MEAM (force field) gives Fe2CoMn(110) surface in P4/mmm (slab thickness = 5.9 Å) a surface energy of 2.1 J/m2.
LDA predicts that Fe3NiB2(110) surface in Fmm2 (slab thickness = 5.3 Å) has a surface energy of 3.2 J/m2.